Crystal; Symmetry; System; Theory; Remark; Result
amorphous oxide of In and Ga in the atomic ratio 1:1; -; "O atom (bonded to 4 In; to 3 In without the defect; 3.10 Å from the defect) at an O vacancy (charge 0; the missing O was bonded to 2 In and 1 Ga; nearest metals Ga at 1.6 Å, In at 2.0 Å, In at 2.3 Å, In at 3.6 Å and In at 3.7 Å)"; r²SCAN; "not checked against measurements; a learned potential made the glass; with the core hole its sign may differ"; "initial-state contribution to the O 1s binding energy shift from the average over O atoms in the defect-free film -0.25 eV; defect-induced initial-state shift in the O 1s binding energy of the same atom 0.04 eV"
RuF5 + TiCl4 → RuClF4 + TiCl3F (gas-phase ligand exchange); -; -; ωB97M-V//ωB97X-D3(BJ); not checked against measurements; "reaction enthalpy ΔH_r (298 K) -87.1 kJ/mol; Gibbs free energy of the products relative to the reactants at 100 °C and 1 bar -90.8 kJ/mol; Gibbs free energy of the products relative to the reactants at 200 °C and 1 bar -92.0 kJ/mol; Gibbs free energy of the products relative to the reactants at 300 °C and 1 bar -93.2 kJ/mol; Gibbs free energy of the products relative to the reactants at 400 °C and 1 bar -94.4 kJ/mol"
SiO2(101) (α-cristobalite) with 4.9 F nm⁻²; -; ligand transfer F* + HBr → Br* + HF, which hands Br to a top Si atom (originally bonded to 3 O and 1 F), 1.63 nm² cell; transition-state theory on ωB97M-V//r2SCAN+rVV10 with a CCSD(T) cluster correction; r2SCAN+rVV10 missed its lab check on barriers; "log10 of the reaction rate per free site (s⁻¹) from the gas at 1 Torr and 150 °C -20.2; log10 of the reaction rate per free site (s⁻¹) from the gas at 1 Torr and 250 °C -15.9; log10 of the reaction rate per free site (s⁻¹) from the gas at 1 Torr and 350 °C -12.9; log10 of the unimolecular rate constant in s⁻¹ at 150 °C, adsorbed state to transition state -13.5; log10 of the unimolecular rate constant in s⁻¹ at 250 °C, adsorbed state to transition state -8.8; log10 of the unimolecular rate constant in s⁻¹ at 350 °C, adsorbed state to transition state -5.6"
Si(100)-(2×1) with 0.5 ML NH2 and 0.5 ML H (one of each on every dimer, NH2 all on one side of the row); -; band of the bend of SiH bonded to three Si (2 modes per cell) at the reacting site after the step N-H* + Hf(NEtMe)4 → N-Hf(NEtMe)3* + HNEtMe, 1.2 nm² cell; r2SCAN+rVV10; the product may have lower forms; "intensity-weighted harmonic frequency ΣI_iω_i/ΣI_i 608 cm⁻¹; harmonic wavenumber after deuteration (H → D) 452 cm⁻¹"
single In adatom on bare CoSi2(111), ending in a Si-Co-Si trilayer; -; -; rev-vdW-DF2; the same calculation in r2SCAN+rVV10 missed its lab check on barriers; adatom migration barrier for hopping in the most favorable direction 0.358 eV
HfZrO4; Pc; La on Hf's site next to a vacancy of O, polar orthorhombic phase, Hf and Zr in alternate (001) planes, charge +2, spin 1/2, on the O site with 2 Hf and 1 Zr at a mean 2.11 Å, about C1 symmetry; HSE06; the defect's images may have set the spin's place; "combined contribution of all hafnium atoms to the net spin magnetisation -0.03 electrons; combined contribution of all lanthanum atoms to the net spin magnetisation 0.01 electrons; combined contribution of all oxygen atoms to the net spin magnetisation 1.03 electrons; combined contribution of all zirconium atoms to the net spin magnetisation -0.01 electrons"
MoBr4 + HCOOH → Mo(HCOO)Br3 + HBr (gas-phase protonolysis); -; -; transition-state theory with Eckart tunneling on PW6B95-D3(BJ)//ωB97X-D3(BJ); the same calculation in ωB97M-V missed its lab check on rates; "log10 k at 100 °C (high-pressure limit, k in cm³ molecule⁻¹ s⁻¹) -19.3; log10 k at 200 °C (high-pressure limit, k in cm³ molecule⁻¹ s⁻¹) -18.1; log10 k at 300 °C (high-pressure limit, k in cm³ molecule⁻¹ s⁻¹) -17.2; log10 k at 400 °C (high-pressure limit, k in cm³ molecule⁻¹ s⁻¹) -16.6"
ionization of the monoanion [TeO(HO2)2(OH)3]⁻ to the dianion [TeO2(HO2)2(OH)2]²⁻ and H⁺ in aqueous media; -; ligand, in any protonation state: peroxide; ωB97M-V/SMD//B3LYP-D4 with no outer waters and a literature proton hydration energy; "this method missed its lab check; the method's mean absolute error on like measurements is 4.1 log units"; "pK_a at 25 °C 9.2; Δ_rG° at 25 °C 52.3 kJ/mol"
Sc on Hf's site near the interface of monoclinic HfO2(001) on amorphous SiO2; -; 1.1 Å into the monoclinic HfO2 from interface 2, at a site bonded to 7 O; r²SCAN; "one site in one model; involves a charge at which the stack's own anions bond to each other; the same calculation in HSE06 missed its lab check"; spacing of the (q/q−1) and (q+1/q) charge transition levels, U_eff = ε(q/q−1) − ε(q+1/q), at q = 0 0.41 eV
aqueous oxidation of the Si-B bond of SiH2(OH)-BH3⁻ (a cluster model of boron-doped silicon) by H2O2 with NH3; -; 3 further explicit waters, etchant at 1 mol/L, its parts already together, one-step oxidation; DLPNO-CCSD(T)/CBS//B3LYP-D4 plus ωB97M-V/SMD solvation; "this method missed its lab check; the change with temperature is unreliable"; log10 of the Eyring rate constant per bond (s⁻¹) at 80 °C and 1 M preassociated etchant -3.2
a-InGaZnO (In:Ga:Zn = 3:1:1); -; "Ga atom (bonded to 4 O; 2.89 Å from the defect) at an O vacancy with one H 2.9 Å away (charge -1; as H on metal; the missing O was bonded to 2 In, 1 Ga and 1 Zn; the metals nearest to the vacant site are In at 1.4 Å, Ga at 1.7 Å, In at 2.5 Å, Zn at 2.5 Å and In at 3.6 Å)"; r²SCAN; "not checked against measurements; a learned potential made the glass; metals trap two of the electrons, and in HSE06 such forms are almost never as stable as charge +1; without the cell's charged background, about 0.2 eV higher per unit of positive charge; with the core hole its sign may differ"; "initial-state contribution to the Ga 1s binding energy shift from the average over Ga atoms in the defect-free film 0.22 eV; defect-induced initial-state shift in the Ga 1s binding energy of the same atom 0.29 eV"
α-PbO2-type (TiO2)_12 cell with Mg occupying 2 and Sb occupying 4 of the Ti positions; -; lowest arrangement found, stress-free; HSE06 on r2SCAN+rVV10 geometries; "the same calculation in r2SCAN+rVV10 missed its lab check; these methods wrongly put other TiO2 phases below rutile; the α-PbO2-type cell's phonons weren't tested"; total energy referenced to the rutile polymorph 30.4 meV per formula unit
clean (100) surface of TiN; -; "surface Ti atom (bonded to 5 N, and to O of the adsorbate; 0.3 Å above the adsorbate-free surface's top heavy atom) beside intact adsorbed MoOCl4, coverage 0.86 per nm²"; r2SCAN ΔSCF on r2SCAN+rVV10 geometries; "its lab check passed, but had no case like this; partly dissociated, with a bond stretched by over 18%; may be in another magnetic state; its calibration, in a metal, may not carry over; may include a change of magnetic state"; Ti 2p3/2 BE (vs. E_F, one-point calibration to experiment) 454.64 eV
N in an interstitial site of the (112) symmetric tilt grain boundary about [1-10] in θ-CuAl2; -; one solute atom per 0.83 nm²; RPBE; "not checked against measurements; it's nearly two separate defects in one place"; most negative segregation energy from an interstitial site in bulk CuAl2 (negative if segregation is favoured) -0.13 eV
non-crystalline SrTiO3; -; reaction Sr-O + HF → Sr-F + H-O of one molecule with one Sr-O bond, at one 2.66 Å bond picked for a low transition state, with the attacked Sr bonded to 7 O, and the leaving O to 1 Ti and 3 Sr at angles of 81°, 107° and 136° to the bond, in the product; r2SCAN+rVV10; "a learned potential made the glass; other bonds change too; the molecule falls apart with no barrier; the attacked bond doesn't fully break"; "attacked-Sr Bader charge 1.60 e; net atomic charge of the leaving O from Bader analysis -1.36 e; Bader charge on the F atom of the molecule -0.85 e; net Bader charge on the transferring H 0.65 e"
MgZn7Se8; F-43m; Zn-site Re (ReZn), an ordered alloy, on the 4b site with 4 Se neighbours at a mean 2.47 Å; DD-RSH-CAM; -; lowest stable defect charge state 0.00 e
GaAs; F-43m; Be on Ga's site at the As core of the perfect 60° dislocation, Burgers vector 1/2⟨110⟩, line along ⟨110⟩, glide plane (111), core structure: glide set, with a 5/7 ring and a single period, one defect per 16.0 Å of line; HSE06 on r2SCAN geometries; "not checked against measurements; includes the potential of a charged line, which depends on the cell"; (+1/-1) transition level above the bulk valence band maximum for the defect at the dislocation core 0.60 eV
pristine Ir(111); -; "surface Ir atom (bonded to 9 Ir, and to Cl and Ti of the adsorbate; 0.1 Å above the adsorbate-free surface's top heavy atom; one of 2 alike) beside the adsorbed product of the step TiCl4 → TiCl3* + Cl*, coverage 0.98 per nm²"; r2SCAN ΔSCF on r2SCAN+rVV10 geometries; "its lab check passed, but had no case like this; the product may have lower forms"; "Ir 4f7/2 BE (vs. E_F, one-point calibration to experiment) 60.45 eV; Ir 4f7/2 BE shift from the substrate signal -0.36 eV; Ir 4f7/2 initial-state shift vs. the substrate line -0.37 eV; final-state term of ΔE_B(Ir 4f7/2) relative to the substrate peak 0.01 eV"
4H-SiC; -; complex of Si-site vanadium and a Si monovacancy, on the hexagonal site of Si and the quasi-cubic site of Si, net spin 1 μB at charge 0 and 2 μB at charge -1; HISS; "the same atoms are lower as another defect; the spin is unsure; may be a broken-symmetry spin state; such values missed their lab check"; "vertical transition energy for radiative electron capture, initial charge state 0 1.40 eV; vertical photoionization energy for electron emission from charge state -1 2.01 eV; vertical PL energy, valence band hole captured by the defect at q = -1 1.67 eV; vertical photoionisation energy for hole release from charge state 0 2.28 eV"
GaN(10-10) with each topmost Ga capped by one NH2 and each topmost N by one H; -; etch step *Ga + *NH + HF(g) + H2O(g) → *Ga-F + *NH-H + H2O(g) (HF splitting its H-F bond over Ga and NH, with H2O as the proton's relay), 0.99 nm² cell; r2SCAN+rVV10; so low a frequency is only rough; lower limit of the transition-state imaginary vibrational frequency 53 cm⁻¹
InP; -; In-site Ta (TaIn), net spin 1 μB at charge +1 and 2 μB at charge 0; HSE06; such values missed their lab check; "PL FWHM (0 K, electron capture, initial charge +1) 0.13 eV; 0 K emission peak width (FWHM) for capture of a VBM hole by the 0 charge state 0.13 eV"
the reaction CH3N(CH3)CH2CH(O)N(CH3)CH3* → CH3N(CH3)CH(O)CHN(CH3)CH3* + H* on Co(0001); -; -; rev-vdW-DF2; -; "length of the breaking C-H bond in the transition state 1.50 Å; abs(ν_imag) at the TS, rigid slab 985 cm⁻¹; net charge on the adsorbate at the saddle point (Bader partitioning) -0.70 e; change in forward activation energy on including zero-point energy -0.15 eV"
bare, distorted (100) surface of cubic TaN; -; Si atom (bonded to 3 H and N, and to N of the surface) of intact adsorbed SiH3(NiPr2), coverage 0.65 per nm²; r2SCAN on r2SCAN+rVV10 geometries; "the thin slab distorts; the surface is metastable, as it has a lower form; at best metastable, as a reacted form is lower"; "net Bader charge of the silicon atom in the ground state 2.83 e; atoms-in-molecules (AIM) charge on Si with the core vacancy present and its charge counted 2.09 e; screening electrons gained by the adsorbate with the core hole (Bader count, which overstates charge transfer) 0.76"
the reaction SiHCl3* → SiCl3* + H* on Ni/Si-terminated NiSi(111) precovered with 1.7 CH2CHCH2 per nm²; -; 1.16 nm² cell; r2SCAN+rVV10//rev-vdW-DF2; "the same calculation in rev-vdW-DF2 missed its lab check on clean surfaces' barriers; any barrier to entering the layer is left out"; transition-state energy relative to the gas-phase reactant -0.34 eV